Calculated properties

| formula | system | theory | result |
|---|---|---|---|
| gas-phase reaction between IrH(PF3)4 and NH2 yielding Ir(PF3)4 and NH3 by abstraction | - | ωB97X-D3(BJ) | length of the reacting Ir–H bond in the first reactant 1.63 Å; Mayer's bond order for the reacting iridium-hydrogen bond in the first-listed reactant 0.72; Ir partial charge in the first reactant (Hirshfeld scheme) -0.23 e |
| the gas-phase ligand exchange Ir(acac)3 + BH3 → IrH(acac)2 + BH2OC(CH3)(CHC(CH3)(O)) | acac: acetylacetonate | ωB97X-D3(BJ) | d(Ir–H) of the new bond in the first product 1.53 Å; Ir-H Mayer BO (bond formed, product 1) 1.00; Hirshfeld charge q(Ir) in the first product 0.27 e; d(B–O) of the new bond in the second product 1.53 Å; B–O Mayer bond order in the second product (new bond) 1.58; q_Hirshfeld(B) in product 2 0.06 e |